At the AM05 level, monoclinic ordered MoSSe₀.₅Te₀.₅ (#11) shows an electronic density of states near the Fermi level (within about 0.4 eV) of 0.316 states/eV per atom.
According to PBEsol, tetragonal FeNb₄Ta₃ (#123) (nonmagnetic calculation) has an electronic density of states near the Fermi level (within about 0.4 eV) of 1.083 states/eV per atom and a relative energy vs. the run started from ferromagnetic order of 38.21 meV per Fe atom.
According to r2SCAN, Ag6Cu3AlIn2 (C2/m) has an electronic density of states near the Fermi level (within about 0.4 eV) of 0.279 states/eV per atom.
At the r2SCAN level, orthorhombic Sn₂V (#70) shows an electronic density of states near the Fermi level (within about 0.4 eV) of 0.641 states/eV per atom.